Computed values

Task: estimate the DFT-PBE result for Al2GaN6Sc3 in #8 (applied [100]–[001] shear of +1.12%).
Answer: CBM effective mass 1.11 mₑ

Task: estimate the DFT-PBEsol result for HfSn3S8 in R-3m.
Answer: CBM effective mass 0.42 mₑ

Q: What does DFT-PBEsol give for trisodium hexafluoroaluminate (Na3AlF6) in #225?
A: The CBM effective mass is 0.57 mₑ.

Task: estimate the DFT (LDA) result for ZnCdGaAl3O8 in R3m (-0.75% biaxial strain in the (0001) plane).
Answer: CBM effective mass 0.31 mₑ

Q: What does DFT (LDA) give for a sheet of CuBr (on the lattice of CuI)?
A: The CBM effective mass is 0.40 mₑ.

Q: What does TPSS give for CdO2Pb in #99?
A: The CBM effective mass is 0.68 mₑ.

Task: estimate the DFT-PBEsol result for Ba3HfTi2O9 in Amm2 (+2.4% uniaxial strain along [001], other dimensions held).
Answer: CBM effective mass 0.83 mₑ

Q: What does PBE+D3(BJ) give for Hf3S7SeZr in #8 (uniaxial [010] strain of +1.2%)?
A: The CBM effective mass is 0.51 mₑ.

Q: What does r2SCAN+D3(BJ)-ATM give for KBSi2O6 in P212121 (at 3 GPa)?
A: The CBM effective mass is 0.52 mₑ.

Task: estimate the PW91 result for WSSe in P-6m2 (-3% biaxial strain in the (0001) plane).
Answer: CBM effective mass 0.39 mₑ

Experimentally, Si3N4 (amorphous) has an electron mass of 0.5 m_e (film, approximate value).
Q: What does GFN1-xTB (tight binding) give for alpha-Si3N4 in P31c (-1.5% biaxial strain in the (11-20) plane)?
A: The CBM effective mass is 0.84 mₑ.

Q: What does DFT (r2SCAN) give for Hf3Si3N8 in Imm2 (at 8 GPa)?
A: The CBM effective mass is 0.59 mₑ.

Task: estimate the PBE+U result for N2OTi2 in #36.
Answer: CBM effective mass 0.99 mₑ

Task: estimate the DFT-PBE result for GaAl2BN4 in P3m1.
Answer: CBM effective mass 0.31 mₑ

Q: What does DFT (r2SCAN) give for KMgAs in P4/nmm?
A: The CBM effective mass is 0.18 mₑ.

Task: estimate the DFT-PBE result for C5Pb2Si3 in #5.
Answer: CBM effective mass 0.31 mₑ

Q: What does DFT-PBE give for N2OTiZr in #9 ((001) biaxial strain, ε = -3%)?
A: The CBM effective mass is 1.11 mₑ.

Q: What does DFT (r2SCAN) give for a sheet of In6Se5S?
A: The CBM effective mass is 0.21 mₑ.

Q: What does PW91 give for an ultrathin sheet of Ga2SSe (uniaxially strained by +1% along a shortest lattice vector)?
A: The CBM effective mass is 0.19 mₑ.

Q: What does rSCAN give for B1 potassium fluoride (under an applied pressure of 5 GPa)?
A: The CBM effective mass is 0.53 mₑ.

Q: What does DFT (r2SCAN) give for O3Pb2Zn in #12?
A: The CBM effective mass is 0.70 mₑ.

In experiments on unstrained SiC (4H, P63mc), the electron mass is 0.36 m_e (300 K).
Task: estimate the WC result for 4H-carborundum ((0001) biaxial strain, ε = +2%) (remark: doubtful: the result may have an error that comes from the set-up or the analysis).
Answer: CBM effective mass 0.34 mₑ

Q: What does DFT-PBEsol give for BaO6PbZr2 in #123?
A: The CBM effective mass is 0.91 mₑ.

Task: estimate the DFT-PBEsol result for an ultrathin sheet of GaInS2 (both in-plane lattice constants changed by -2%) (remark: doubtful).
Answer: CBM effective mass 0.23 mₑ